Sr2CaBr6 in C2/m, +1.5% uniaxial strain along [001]; rev-vdW-DF2; energy relative to the unstrained cell 0.707 meV/atom; uniaxial stress, positive in tension 0.443 GPa
antifluorite magnesium silicide, under uniaxial strain of +2.4% in the [111] direction, other dimensions fixed; PET-MAD-S 1.6 (machine-learned potential); energy relative to the unstrained cell 4.533 meV/atom; uniaxial stress, positive in tension 2.747 GPa
ordered Hf0.5Ti0.5SnS4 in C2/m, under biaxial strain of +1.2% in the (001) plane; PET-MAD-S 1.6 (machine-learned potential); energy relative to the unstrained cell 2.186 meV/atom; mean in-plane stress, positive in tension 1.257 GPa
Al2Cu4Ni in R-3m, uniaxially strained by +0.8% along [11-20]; EAM (force field); energy relative to the unstrained cell 0.123 meV/atom; uniaxial stress, positive in tension 0.362 GPa